Computed values

1. CdBeGe2P4 in I-4: r2SCAN one-dimensional r.m.s. amplitude of vibration of beryllium atoms at 0 K 0.070 Å, one-dimensional r.m.s. amplitude of vibration of cadmium atoms at 0 K 0.041 Å, one-dimensional r.m.s. amplitude of vibration of germanium atoms at 0 K 0.040 Å, one-dimensional r.m.s. amplitude of vibration of phosphorus atoms at 0 K 0.047 Å
2. ordered Zr0.75Ti0.25S2 in R-3m: r2SCAN+rVV10 one-dimensional r.m.s. amplitude of vibration of zirconium atoms at 0 K 0.044 Å, one-dimensional r.m.s. amplitude of vibration of titanium atoms at 0 K 0.052 Å, one-dimensional r.m.s. amplitude of vibration of sulfur atoms at 0 K 0.051 Å
3. barium zinc oxysulfide (BaZnOS) in Cmcm: r2SCAN one-dimensional r.m.s. amplitude of vibration of barium atoms at 0 K 0.038 Å, one-dimensional r.m.s. amplitude of vibration of zinc atoms at 0 K 0.043 Å, one-dimensional r.m.s. amplitude of vibration of oxygen atoms at 0 K 0.067 Å, one-dimensional r.m.s. amplitude of vibration of sulfur atoms at 0 K 0.052 Å
4. NiMgCaF6 in P-31c: r2SCAN+U one-dimensional r.m.s. amplitude of vibration of calcium atoms at 0 K 0.048 Å, one-dimensional r.m.s. amplitude of vibration of magnesium atoms at 0 K 0.051 Å, one-dimensional r.m.s. amplitude of vibration of nickel atoms at 0 K 0.041 Å, one-dimensional r.m.s. amplitude of vibration of fluorine atoms at 0 K 0.062 Å
5. VCrLi2O4 in C2/m: r2SCAN+U one-dimensional r.m.s. amplitude of vibration of lithium atoms at 0 K 0.088 Å, one-dimensional r.m.s. amplitude of vibration of chromium atoms at 0 K 0.036 Å, one-dimensional r.m.s. amplitude of vibration of vanadium atoms at 0 K 0.037 Å, one-dimensional r.m.s. amplitude of vibration of oxygen atoms at 0 K 0.052 Å
6. VHfBr6 in P-31m: r2SCAN+U+rVV10 one-dimensional r.m.s. amplitude of vibration of hafnium atoms at 0 K 0.038 Å, one-dimensional r.m.s. amplitude of vibration of vanadium atoms at 0 K 0.049 Å, one-dimensional r.m.s. amplitude of vibration of bromine atoms at 0 K 0.051 Å
7. BeAl2O4 in Pnma: r2SCAN one-dimensional r.m.s. amplitude of vibration of beryllium atoms at 0 K 0.056 Å, one-dimensional r.m.s. amplitude of vibration of aluminum atoms at 0 K 0.041 Å, one-dimensional r.m.s. amplitude of vibration of oxygen atoms at 0 K 0.047 Å
8. GdKTe4 in P4/nbm: r2SCAN+rVV10 one-dimensional r.m.s. amplitude of vibration of potassium atoms at 0 K 0.067 Å, one-dimensional r.m.s. amplitude of vibration of gadolinium atoms at 0 K 0.037 Å, one-dimensional r.m.s. amplitude of vibration of tellurium atoms at 0 K 0.042 Å
9. α-beryllium hydride in Ibam: r2SCAN one-dimensional r.m.s. amplitude of vibration of beryllium atoms at 0 K 0.075 Å, one-dimensional r.m.s. amplitude of vibration of hydrogen atoms at 0 K 0.143 Å
10. SrGaAs in Pnma: r2SCAN+rVV10 one-dimensional r.m.s. amplitude of vibration of strontium atoms at 0 K 0.044 Å, one-dimensional r.m.s. amplitude of vibration of gallium atoms at 0 K 0.046 Å, one-dimensional r.m.s. amplitude of vibration of arsenic atoms at 0 K 0.044 Å
11. AlIn4CuSe8 in P-42m: r2SCAN+rVV10 one-dimensional r.m.s. amplitude of vibration of copper atoms at 0 K 0.058 Å, one-dimensional r.m.s. amplitude of vibration of indium atoms at 0 K 0.042 Å, one-dimensional r.m.s. amplitude of vibration of aluminum atoms at 0 K 0.054 Å, one-dimensional r.m.s. amplitude of vibration of selenium atoms at 0 K 0.046 Å
12. wurtzite ZnO in P63mc: r2SCAN one-dimensional r.m.s. amplitude of vibration of zinc atoms at 0 K 0.043 Å, one-dimensional r.m.s. amplitude of vibration of oxygen atoms at 0 K 0.054 Å